First-principles data

- Zr5In [Cmmm], (010)-oriented surface, 20.4 Å film: HISS mean density of states in a window of roughly ±0.2 eV centred on EF 1.066 states/eV per atom
- CaMg3 [P6_3/mmc], (0001)-oriented surface, 10.6 Å film: r²SCAN (remark: doubtful) mean density of states in a window of roughly ±0.2 eV centred on EF 0.583 states/eV per atom